* GaFeO3 (R32), +1.2% biaxial strain in the (11-20) plane: optB88-vdW (remark: not the ground state; doubtful: the gap is so narrow that the bands may be crossed or inverted) calculated band gap 0.02 eV [expt.: unstrained GaFeO3 (Pna21): band gap 2.3 eV (approximate value)]
* SnPb3O4 (P4mm): HSE03 calculated band gap 1.46 eV
* cubic barium titanium oxide (Pm-3m): GW (G0W0@LDA) calculated band gap 3.09 eV [expt.: band gap 3.41 eV (thermal gap from high-temperature equilibrium conductivity (above 600 C), conductivity minimum vs PO2)]
* magnesium metastannate (R32), ε_[11-20] = +1.2%, uniaxial: DFT (PBEsol) calculated band gap 2.21 eV [expt.: MgSnO3 (phase not stated): optical gap 3.38 eV (film, direct allowed, spray-deposited from 1:1 Mg:Sn solution, annealed at 500 C, Tauc plot)]